{"compound": "rubidium gold fluoride (RbAuF₆)", "space_group": "R-3m", "method": "CAM-B3LYP", "calculated smallest direct gap [eV]": 8.002, "shear modulus (Hill average) [GPa]": 6.94, "Young's modulus (Hill average) [GPa]": 18.20, "elastic constant C11 [GPa]": 29.96, "elastic constant C12 [GPa]": 13.42, "elastic constant C13 [GPa]": 6.99}